Calculated properties

formula  space group  case  theory  plasma energy of the free electrons [eV]
TaMg3N3F  No. 221  -  r2SCAN, from the optical spectrum  4.88
AcTiO3  I4/mcm  -  r2SCAN, from the optical spectrum  2.89
K2AgAu2  Cmce  -  r2SCAN+rVV10, from the optical spectrum  4.45
Ba6SrBi3F8  P4/mmm  -  r2SCAN+rVV10, from the optical spectrum  3.57
Cu5Rb3Se5  No. 44  -  r2SCAN+rVV10, from the optical spectrum  1.86
Cu2SrSe6  No. 58  -  r2SCAN+rVV10, from the optical spectrum  2.61
GaPdNa6K2  No. 129  -  r2SCAN, from the optical spectrum  4.24
GeSbTe  No. 164  -  r2SCAN+rVV10, from the optical spectrum  1.53
Ag3Ge15O26  No. 6  wavelength: 555, thickness: 200  r2SCAN, from the optical spectrum  2.47
V5TaC4  No. 12  -  r2SCAN, from the optical spectrum  2.74
Tm5S7  C2/m  -  r2SCAN+rVV10, from the optical spectrum  2.58
TiZr2Lu5N8  No. 166  -  r2SCAN, from the optical spectrum  4.44
Al3Se4  No. 166  -  r2SCAN+rVV10, from the optical spectrum  3.45
WBa2O4  No. 139  -  r2SCAN, from the optical spectrum  2.42
Ga2Er7Si6  No. 71  wavelength: 633, thickness: 10  r2SCAN+rVV10, from the optical spectrum  3.24
Mo8O15N  P1  -  r2SCAN, from the optical spectrum  2.51